Q: What does HISS give for the (001) surface plane of monoclinic NaVF₄ (P2₁/c) (7.3 Å film)?
A: The computed band gap is 4.8 eV.